## interstitial hydrogen in amorphous indium gallium zinc oxide (In:Ga:Zn = 10:1:1), EF = E_CBM, μ = ½E(H2)
r2SCAN meta-GGA results
remark: a learned potential made the glass; not checked against measurements
standard deviation over samples of the formation energy at the most stable site (charge +1): 0.10 eV
standard deviation over samples of the formation energy at the most stable site (charge -1, counting only the hydride at -1): 0.13 eV

## an O vacancy in amorphous InGaZnO4 of low density (5.53 g/cm³), Fermi level at the conduction band minimum, against ½O2
r2SCAN meta-GGA results
remark: a learned potential made the glass; not checked against measurements
standard deviation over samples of the formation energy at the most stable site (charge +2): 0.19 eV
standard deviation over samples of the formation energy at the most stable site (charge 0): 0.21 eV

## interstitial H in amorphous In-Zn oxide (In:Zn = 5:1), Fermi level at the conduction band minimum, against ½H2
r2SCAN meta-GGA results
remark: a learned potential made the glass; not checked against measurements
standard deviation over samples of the formation energy at the most stable site (charge +1): 0.07 eV
standard deviation over samples of the formation energy at the most stable site (charge -1, counting only the hydride at -1): 0.13 eV

## V_O in a-In-Zn-O (In:Zn = 1:5), EF = E_CBM, μ = ½E(O2)
r2SCAN meta-GGA results
remark: a learned potential made the glass; not checked against measurements
standard deviation over samples of the formation energy at the most stable site (charge +2): 0.23 eV
standard deviation over samples of the formation energy at the most stable site (charge 0): 0.21 eV

## V_O in a-In-Zn-O (In:Zn = 1:3), EF = E_CBM, μ = ½E(O2)
HSE06 (relaxed in HSE06) results
remark: a learned potential made the glass; not checked against measurements
standard deviation over samples of the formation energy at the most stable site (charge +2): 0.34 eV
standard deviation over samples of the formation energy at the most stable site (charge 0): 0.31 eV

## oxygen vacancy point defect in non-crystalline In2O3, EF = E_CBM, μ = ½E(O2)
HSE06 (relaxed in HSE06) results
remark: a learned potential made the glass; not checked against measurements
standard deviation over samples of the formation energy at the most stable site (charge +2): 0.17 eV
standard deviation over samples of the formation energy at the most stable site (charge 0): 0.19 eV

## interstitial hydrogen in amorphous indium gallium zinc oxide (In:Ga:Zn = 3:1:2), EF = E_CBM, μ = ½E(H2)
DD-PBE0 results
remark: a learned potential made the glass; not checked against measurements
standard deviation over samples of the formation energy at the most stable site (charge +1): 0.13 eV
standard deviation over samples of the formation energy at the most stable site (charge -1, counting only the hydride at -1): 0.19 eV

## oxygen vacancy in amorphous indium–gallium–zinc oxide (In:Ga:Zn atomic ratio 1:1:2), EF = E_CBM, μ = ½E(O2)
r2SCAN meta-GGA results
remark: a learned potential made the glass; not checked against measurements
standard deviation over samples of the formation energy at the most stable site (charge +2): 0.23 eV
standard deviation over samples of the formation energy at the most stable site (charge 0): 0.18 eV